First-principles data

| Compound | Space group | Functional | Result |
|---|---|---|---|
| CaMg30VO32 | P4/mmm | r2SCAN+U | modulus of rigidity (G) 130 GPa; Young's modulus of elasticity 308 GPa |
| orthorhombic K2Zn3SiAs4 | Ibam, No. 72 | DFT-HSE06 | computed minimum direct band gap 1.14 eV |